Ru2Al3 [I4/mmm], randomly placed Al atoms on Ru sites, 6.0 per 100 lattice sites, or 15% of the Ru sites / DFT (PBEsol) / crystal density: 6.29 g cm⁻³ / volume change relative to the perfect crystal with the same number of lattice sites (uncertainty at least 0.5 percentage points): 2.2 %
low-density a-InGaZnO₄ model with ρ = 5.24 g·cm⁻³, Zn atom (bonded to 4 O at 1.89 to 2.17 Å), melt-quench model no. 3, without defects / LAK on r2SCAN geometries (remark: such values missed their lab check; a learned potential made the glass) / ⁶⁷Zn C_Q: 29.9 MHz
regular In-O bonding site near the all-amorphous interface of Al₂O₃ on In₃GaZn₂O₈, 3.3 Å into the amorphous In3GaZn2O8 from interface 2, total charge 0, reaction: among the atoms of In-O + HF, a step that breaks Zn-O and O-H and forms Zn-O, Zn-O and O-H / r2SCAN+rVV10 (remark: one path at one site in one model; not checked against measurements) / total-energy change from initial to final state: -0.34 eV
Mo(110), with half a layer of O in threefold hollows (2×1), N atom (bonded to 2 C and Hf) of intact adsorbed HfCp(NMe2)3, coverage 0.89 per nm² / RPBE ΔSCF on r2SCAN+rVV10 geometries (remark: not checked against measurements; at best metastable, as a reacted form is lower; the hole is probably overscreened in this small cell) / N 1s core-level shift (CLS) referenced to N with 2 C and one Hf as bonded neighbors in the free CpHf(NMe2)3 molecule, corrected by adding the work function of the adsorbate-free surface: 0.12 eV
freestanding ZrO₂ membrane with (001) faces and 6 cation layers, derived from the polar oIII polymorph (Pca2_1), polarization along c, per 27 Å² cell: 3 H₂O on each side, 1 H⁺ removed from the positive side and added to the negative side / r2SCAN+rVV10 (remark: not checked against measurements) / surface stress σs parallel to the 5.06 Å side of the cell (+ tensile, − compressive): 0.11 N/m / surface stress σs perpendicular to the 5.06 Å cell vector (negative if compressive): -1.33 N/m / shear surface stress abs(f12) (axis 1 along the 5.06 Å lattice vector): 0.50 N/m
bilayer of α-In2Se3-type Ga2S3 (fourfold side down) in AbBcA BcCaB stacking, stacking notation starts at the bottom, capitals mark anions / r2SCAN+rVV10 (remark: not checked against measurements) / electrostatic potential of the top vacuum region relative to the bottom one: -3141.0 mV / interlayer electron transfer (bottom to top): -1.29 ×10¹² cm⁻²
CuAu-I ordered In₀.₅Ga₀.₅As [P4̄m2, no. 115], As on the In site (As_In), alloy with ordered site occupancies, energetically preferred defect structure taken separately for each charge / DFT (r2SCAN) (remark: not checked against measurements) / charge-state +2 relaxation volume, Fermi level pinned to the valence band edge: -1.6 Å^3 / V_rel (q = +2, EF = CBM): 29.2 Å^3 / strain derivative of the defect formation energy, dE_f/dε, for biaxial tension in the (001) plane, q = +2, EF at the VBM: -78 meV/% / uniaxial-stress strain coefficient of the formation energy along [100], indexed in the tetragonal cell, tensile strain positive, q = +2, Fermi energy at the valence-band edge: -38 meV/%
β-Si₃N₄(101̄0) (clean starting surface, Cl(ads) surface density 1.5 nm⁻²), reaction Cl(g) → Cl(surface), surface unit cell of 1.32 nm² / r2SCAN+rVV10 (remark: not checked against measurements; a rebuilt layer, which a real surface needn't reach) / coverage-averaged reaction energy, 0 → this coverage: -4.68 eV
amorphous HfO₂ surface with an OH density of 6.7 nm⁻², MoO2Cl2 adsorbed on a full inhibitor layer of (dimethylamino)trimethylsilane (bound by SiMe3(NMe2) + H* → SiC3H9* + C2H7N; 2.5 per nm²), less one molecule per cell,, 1.19 nm² surface unit cell / r2SCAN+rVV10 (remark: one patch of a glass that a learned potential made) / shortest distance from the molecule's Mo to the surface's O: 2.08 Å / shortest distance from the molecule's O to the surface's Hf: 2.37 Å / z(Mo, precursor) − z(top heavy atom, undisturbed layer): -3.4 Å / Q_Bader(adsorbate): -0.22 e
one oxygen atom incorporated on the molybdenum sublattice of Mo₃Si at 2.4 Å below the silicon-terminated (110) face, structural relaxation displaces oxygen from the site / BEEF-vdW on rescaled rev-vdW-DF2 geometries (remark: the same calculation in rev-vdW-DF2 missed its lab check on pure metals) / incorporation energy of O in place of Mo (vs. gaseous H₂O less H₂ for O, crystalline Mo for the removed atom): 2.78 eV / segregation energy relative to the equivalent site 4.1 Å below the surface (negative if this site is favored): -0.22 eV
wurtzite CoO(0001) with 5.7 bridging OH per nm² (a model of cobalt's native oxide), reaction [C2H3O2]* + HfCl4 → Cl* + [C2H3O2]HfCl3* at a full inhibitor layer of acetic acid (bound by AcOH + OH* → C2H3O2* + H2O; 5.7 per nm²), less one molecule per cell,, 1.40 nm² cell / optB88-vdW//r2SCAN+rVV10 (remark: not checked against measurements; from a constrained structure, not a true saddle; the constraint may raise the top; this method nearly closes the oxide's gap) / transition-state level, with the zero of energy at the separated reactants: -0.14 eV / activation barrier relative to the adsorbed state: 1.92 eV
Co₂YB₂ [I4/mmm, no. 139], r²SCAN geometry / DFT (PBEsol) / G/A (ballistic) across (001): 0.683 ×10¹⁵ S/m² / G/A (ballistic) across (100): 0.423 ×10¹⁵ S/m² / G/A (ballistic) across (110): 0.474 ×10¹⁵ S/m² / G/A (ballistic) across (101): 0.477 ×10¹⁵ S/m² / G/A (ballistic) across (111): 0.483 ×10¹⁵ S/m²
PtSi [Pnma, no. 62], oxygen displaced off-center from the silicon lattice site / LAK + defect scattering theory (remark: not checked against measurements; the crystal distorts easily, so it may depend on the cell; may depend on the cell's size) / direction-averaged residual resistivity per atomic percent in the dilute limit: 51.5 μΩ cm per at.%
indium gallium oxide (amorphous, 3 In per 1 Ga), O atom (bonded to 1 In and 2 Ga; 2.74 Å from the defect) at an O vacancy (charge +2; the missing O was bonded to 2 In and 1 Ga; nearest metals In at 2.4 Å, In at 2.5 Å, Ga at 3.0 Å, In at 3.2 Å and Ga at 3.4 Å) / DFT (r2SCAN) (remark: such values missed their lab check; a learned potential made the glass) / ¹⁷O quadrupole coupling constant (C_Q): 5.07 MHz / EFG tensor asymmetry: 0.36
Ru(0001) slab with a (2×2) O_hcp adlayer at ¼ ML and 11.9 added Cl adatoms per nm², removal of one surface atom as RuOCl4(g), surface unit cell of 1.01 nm² / r2SCAN+rVV10 (remark: not checked against measurements; a rebuilt layer, which a real surface needn't reach; an upper bound; r2SCAN+rVV10's magnetism here may be an artefact) / removal energy at the easiest site found, with any ligands taken from the surface: 3.40 eV
[Y(OH)₂(H₂O)₅]+ in water, capped octahedral, singlet / ωB97M-V/SMD//B3LYP-D4 with 12 explicit outer waters / avg. total IAO charge on outer H₂O: 0.14 e
zinc blende ZnTe, substitutional C on the Zn site (C_Zn) / hybrid DFT (HSE06) / max. stable charge state q: 2 e / lower limit of the stable charge states: -3 e
reaction SiH2Br* → SiH2* + Br* on tetragonal MoSi2(112) / non-spin-polarized r2SCAN+rVV10//rev-vdW-DF2 in VASP (remark: the same calculation in rev-vdW-DF2 missed its lab check; these minima needn't be the lowest) / forward reaction barrier relative to the local minimum directly before the TS: 0.524 eV / reverse activation barrier from the local minimum immediately after the transition state: 0.878 eV
gas-phase reaction Sn(NMe2)(OiPr)3 → Sn(OiPr)3 + NMe2 / a collision-limit estimate on ωB97M(2)//PBE0-D3(BJ) (remark: not checked against measurements) / upper bound on log10(k∞/s⁻¹) at 200 °C: -8.5 / upper bound on log10(k∞/s⁻¹) at 300 °C: -3.6 / upper bound on log10(k∞/s⁻¹) at 400 °C: -0.2
Zr [P6₃/mmc, no. 194], substitutional Pd solute on the Zr site at the (0001) deformation fault (I2) / DFT (r2SCAN) (remark: not checked against measurements) / E_seg at the site nearest the fault plane, negative for binding: -0.005 eV / minimum segregation energy among sites near the fault, negative if attractive: -0.216 eV
two CsCl-type RuSi(110) electrodes joined by 6.7 Cl atoms per nm², bottom layer named first, in-plane close-packed directions parallel / DFT (r2SCAN) (remark: this method missed its lab check; an idealized interface; the parted faces rebuild) / interface-stack work of separation, weakest plane: 0.61 J/m^2
Cl-terminated Si(100)-(2×1) (one Cl per dimer atom), F atom (bonded to Si of the surface; 2.0 Å below the adsorbate-free surface's top heavy atom) of reacted XeF2 (split into Xe (with no bond to the surface) and 2 × F (on Si)), surface coverage 0.85 nm⁻² / r2SCAN ΔSCF on r2SCAN+rVV10 geometries (remark: not checked against measurements; other products may be lower) / F 1s core-level shift with respect to Xe-bound F in gaseous XeF₂: -0.26 eV / F 1s CLS in the initial-state approximation, relative to F bonded to Xe in isolated XeF₂ molecules: 1.24 eV / screening contribution to the F 1s binding energy shift with respect to F bound to Xe in gaseous XeF₂: -1.50 eV
an isolated pair of neutral Ne and Ba atoms, lowest electronic state found, relative to the separate atoms / scalar-relativistic MP2 (remark: not checked against measurements) / pair interaction energy at an interatomic distance of 3.25 Å: 0.120 eV / pair interaction energy at an interatomic distance of 3.5 Å: 0.079 eV
gallium zinc oxide (amorphous, 5 Ga per 1 Zn), Ga atom (bonded to 4 O; 3.17 Å from the defect) at interstitial H (charge +1; as a hydroxyl; nearest metals Ga at 2.4 Å, Zn at 2.4 Å, Ga at 2.6 Å, Ga at 3.1 Å and Ga at 3.2 Å) / HSE06 on r2SCAN geometries (remark: such values missed their lab check; a learned potential made the glass) / ⁷¹Ga NMR quadrupolar coupling parameter C_Q: -24.0 MHz